In on Te's site in free-standing monolayer 2H-MoTe2 was studied in rev-vdW-DF2 (remark: not checked against measurements), where its formation energy when neutral (from solid In and solid Te) equals 2.49 eV. Within rev-vdW-DF2, the reaction BF3* → BF2* + F* on Mo(110) (remark: not checked against measurements) is found to have a reaction energy (each species adsorbed separately) of 0.10 eV. Within harmonic transition-state theory on r²SCAN+rVV10//rev-vdW-DF2, the reaction PF2O* → PF2* + O* on Ru(0001) (remark: the same calculation in rev-vdW-DF2 missed its lab check on barriers) is found to have a log10 of the forward rate constant in s⁻¹ (200 °C) of -0.2, a log10 of the forward rate constant in s⁻¹ (300 °C) of 2.1, a log10 of the forward rate constant in s⁻¹ (400 °C) of 3.7 and a log10 of the backward rate constant in s⁻¹ (300 °C, per site at unit coverages) of -0.6. Within CCSD(T)//ωB97X-D3(BJ), CH2FBr → CH2F + Br (gas phase) (remark: not checked against measurements) is found to have a bond dissociation energy at 0 K of 2.90 eV. Within rev-vdW-DF2, the band of the Sb-H stretch of SbH2 bonded to Si (2 modes per cell) at the reacting site after the step SbH3(g) → SbH2* + H* (at two bonded surface atoms (bare Si and bare Si)) on H/Si(110) (H-capped everywhere but the reacting site) (slab model with a cell area of 1.3 nm²) (remark: not checked against measurements; the product may have lower forms) is found to have an infrared intensity (per cell, field normal to the surface) of 28 km/mol. Mg substituting for In neighboring a vacant O site (Mg_In–Va_O) in cubic diindium trioxide (charge +2, spin 1/2, on the In site with 6 O at a mean 2.19 Å, about C1 symmetry, nucleus: In with 6 O at 2.12 to 2.36 Å, 4.62 Å from the atom with the most spin) was studied in HSE06 (remark: the isotropic part lacks core polarization), where its principal ¹¹⁵In hyperfine value (smallest in size) equals -111 MHz, its principal ¹¹⁵In hyperfine value (middle in size) equals -120 MHz and its principal ¹¹⁵In hyperfine value (largest in size) equals -121 MHz. The reaction MoO2Cl2 → MoO2Cl* + Cl* on amorphous WO3 surface bearing 4.1 OH groups per square nanometer, a model of the native oxide on W metal (1.46 nm² surface unit cell, gas-phase pressure of 10 Pa) was studied in transition-state theory on rev-vdW-DF2//r²SCAN+rVV10 (remark: this method missed its lab check on sticking probabilities; one patch of a glass that a learned potential made; the saddle may be that of another motion; with estimated vibrations), where its log10 of the rate constant of the reaction from the adsorbed state in s⁻¹ (250 °C) equals 10.1. An O atom (bonded to 1 In, 1 Ga and 1 Zn; 3.90 Å from the defect) at interstitial H (charge +1; as a hydroxyl; nearest metals Ga at 2.3 Å, In at 2.7 Å, In at 2.8 Å, Ga at 2.8 Å and In at 3.0 Å) in amorphous InGaZnO4 (a-InGaZnO4) was studied in LAK on r²SCAN geometries (remark: such values missed their lab check; a learned potential made the glass), where its quadrupole coupling C_Q of ¹⁷O equals 4.29 MHz. PO* → O* + P* on Ir(111) was studied in rev-vdW-DF2 (remark: this method missed its lab check), where its activation barrier from the adsorbed reactant equals 1.45 eV. Within ωB97M-V/SMD//B3LYP-D4, the aqueous cleavage of the Si-N bond of Si(NHSiH3)2F-NHSiH3 (a cluster model of silicon nitride) by HO2⁻ (keeping its O-O bond) (microsolvated by 3 extra waters, 1 mol/L etchant, associative route) (remark: this method missed its lab check; in ωB97M-V/SMD it lies below a neighboring minimum, so is no barrier from that side) is found to have a Gibbs energy of the second transition state relative to the separated reactants (H transfer, 25 °C) of 18.6 kJ/mol. A C atom (bonded to 2 H, C and Al; C-C 1.54 Å, C-Al 2.02 Å) of intact adsorbed AlEt3 on amorphous Al2O3 with 7.2 OH per nm² (coverage 0.90 per nm²) was studied in r²SCAN on r²SCAN+rVV10 geometries (remark: one small patch, and a learned potential made the glass; the surface is metastable, as it has a lower form), where its Bader charge of C (ground state) equals -0.52 e, its Bader charge of C (with the core hole, counting its charge) equals -1.27 e and its adsorbate's gain of Bader electrons with the core hole (which overstates the charge transfer) equals 0.10. As substituting for O (As_O) in hafnium(IV) oxide (Pca21) (lattice site of multiplicity 4 and Wyckoff letter a, bonded to 3 Hf and 1 O, bond lengths averaging 2.21 Å) was studied in r2SCAN, where its Bader charge of the As atom (defect charge +5) equals 1.69 e, its Bader charge of the As atom (defect charge +3) equals 0.65 e, its Bader charge of the As atom (defect charge +1) equals -0.38 e, its Bader charge of the As atom (defect charge 0) equals -0.87 e and its Bader charge of the As atom (defect charge -1) equals -1.32 e.